Compound & Symmetry & Case & Functional & Remark & Result \\
\hline
YRu3B2 (yttrium ruthenium boride) & P6/mmm, #191 & - & WC & - & average DOS within approximately ±0.4 eV of the Fermi level 0.685 states/eV per atom \\
MoVS2Te2 & P3m1 & neutral Te vacancy (next to 3 Mo), 24-atom cell & LDA & - & average DOS within approximately ±0.4 eV of the Fermi level 0.542 states/eV per atom; spin polarization near the Fermi level -11.66 %; net spin magnetisation per cell 2.716 μ_B; maximum atom-resolved spin moment 0.580 μ_B \\
SrIr2 & Fd-3m & - & PBEsol & - & average DOS within approximately ±0.4 eV of the Fermi level 0.970 states/eV per atom \\
alpha-Ta2C & P-3m1, #164 & neutral V(C), supercell size: 27 atoms & LDA & - & average DOS within approximately ±0.4 eV of the Fermi level 0.429 states/eV per atom \\
TiHf3NbC5 (titanium hafnium niobium carbide) & Cm, #8 & - & PBEsol & - & average DOS within approximately ±0.4 eV of the Fermi level 0.224 states/eV per atom \\
HfZrTaSe6 (hafnium zirconium tantalum selenide) & - & Bi(Se) (next to 2 Ta and 1 Zr) in a sheet, 1-in-18 replacement & PBEsol & - & average DOS within approximately ±0.4 eV of the Fermi level 0.336 states/eV per atom \\
CaF2-type CoSi2 & - & - & PBE & - & average DOS within approximately ±0.4 eV of the Fermi level 0.350 states/eV per atom \\
ZrPtSe3Te & P3m1 & neutral Se vacancy (site 2 of 3), 24-atom cell & r2SCAN+D3(BJ) & - & average DOS within approximately ±0.4 eV of the Fermi level 0.250 states/eV per atom \\
CuZnO2 (copper zinc oxide) & P3m1, #156 & - & PBEsol & - & average DOS within approximately ±0.4 eV of the Fermi level 0.671 states/eV per atom \\
Ru8CuAl7 intermetallic & I4/mmm, #139 & Zn(Al) (site 2 of 3), 1-in-14 replacement & r2SCAN & - & average DOS within approximately ±0.4 eV of the Fermi level 0.819 states/eV per atom \\
ordered Zr0.5Ti0.5Si2 & Amm2, #38 & Al(Si) (site 4 of 4), 1-in-20 replacement & PBEsol & doubtful: the average over energy may be far from the value at the Fermi level itself, and can even change the other way & average DOS within approximately ±0.4 eV of the Fermi level 0.264 states/eV per atom \\
face-centered cubic Ir & - & neutral N(i), supercell size: 27 atoms & r2SCAN & - & average DOS within approximately ±0.4 eV of the Fermi level 0.893 states/eV per atom \\
Si4Ge3C & P-43m & - & PBEsol & - & average DOS within approximately ±0.4 eV of the Fermi level 0.111 states/eV per atom; mixing energy relative to SiC and SiGe in the F-43m structure 259.6 meV per atom \\
ordered TaW0.5Mo0.5P2 & Amm2, #38 & As(P) (next to 1 Mo, 4 Ta and 1 W), 1-in-12 replacement & PBEsol & - & average DOS within approximately ±0.4 eV of the Fermi level 0.337 states/eV per atom \\
ordered TaW0.5Mo0.5S4 & Pmm2, #25 & neutral Ta(i), supercell size: 24 atoms & PBE & - & average DOS within approximately ±0.4 eV of the Fermi level 0.232 states/eV per atom \\
CuPt-ordered InGaSb2 & R3m & Sn substituting for In, 14.3% Sn & PBE+D3 & - & average DOS within approximately ±0.4 eV of the Fermi level 0.124 states/eV per atom \\
CaAl2Si2 (calcium aluminum silicide) & P-3m1, #164 & neutral Al(Ca), 30-atom supercell at +1% (0001) epitaxial strain & PBEsol & - & average DOS within approximately ±0.4 eV of the Fermi level 0.205 states/eV per atom \\
TaNb2N3 & P-6m2 & neutral Ta vacancy, 24-atom cell & PBE & - & average DOS within approximately ±0.4 eV of the Fermi level 0.273 states/eV per atom \\
β-tin Si & I41/amd & In substituting for Si, 2.08% In & LDA & doubtful & average DOS within approximately ±0.4 eV of the Fermi level 0.368 states/eV per atom \\
Au2In3Sn intermetallic & R3m, #160 & neutral In(i), supercell size: 24 atoms & RPBE & doubtful & average DOS within approximately ±0.4 eV of the Fermi level 0.324 states/eV per atom \\
NbVN2 (niobium vanadium nitride) & Pmm2, #25 & neutral vanadium on the Nb site, supercell size: 32 atoms & r2SCAN & - & average DOS within approximately ±0.4 eV of the Fermi level 0.155 states/eV per atom \\
CdSnAs2 (cadmium tin arsenide) & R-3m, #166 & neutral As(Sn), supercell size: 28 atoms & r2SCAN & - & average DOS within approximately ±0.4 eV of the Fermi level 0.494 states/eV per atom \\
ordered Hf0.5Zr0.5S1.5Te0.5 & P3m1, #156 & neutral V(S) (site 1 of 3), supercell size: 24 atoms & optB88-vdW & - & average DOS within approximately ±0.4 eV of the Fermi level 0.410 states/eV per atom \\
TiWAl4 intermetallic & Amm2, #38 & Hf(Ti), 16.7% Hf-doped & r2SCAN & - & average DOS within approximately ±0.4 eV of the Fermi level 0.513 states/eV per atom \\
S2 Sn1 Te2 Ti1 & P3m1, #156 & - & LDA & - & average DOS within approximately ±0.4 eV of the Fermi level 0.456 states/eV per atom \\
V2W5N7 (vanadium tungsten nitride) & Amm2, #38 & C(N) (site 7 of 7), 7.14% C-doped & PBE & - & average DOS within approximately ±0.4 eV of the Fermi level 0.475 states/eV per atom \\
Mo1 S3 Se1 Ti1 & P3m1, #156 & - & LDA & doubtful: the average over energy may be far from the value at the Fermi level itself, and can even change the other way & average DOS within approximately ±0.4 eV of the Fermi level 0.282 states/eV per atom \\
NbWTi2O8 (niobium tungsten titanium oxide) & Pm, #6 & neutral V(O) (site 3 of 8), supercell size: 24 atoms & PBEsol & - & average DOS within approximately ±0.4 eV of the Fermi level 0.400 states/eV per atom \\
Cu3Se2 & Cm & Li substituting for Cu (7-fold site), 1 in 18 & PBEsol & - & average DOS within approximately ±0.4 eV of the Fermi level 0.554 states/eV per atom \\
delta-Pd2Al3 & - & neutral V(Al) (11-fold site), supercell size: 30 atoms & LDA & - & average DOS within approximately ±0.4 eV of the Fermi level 0.298 states/eV per atom \\
RuZnB4 (ruthenium zinc boride) & Pmm2, #25 & - & PBE & - & average DOS within approximately ±0.4 eV of the Fermi level 0.373 states/eV per atom \\
CoNi2Si6 (cobalt nickel silicide) & P-3m1, #164 & Mn(Co), 1-in-4 replacement & LDA & doubtful & average DOS within approximately ±0.4 eV of the Fermi level 0.262 states/eV per atom \\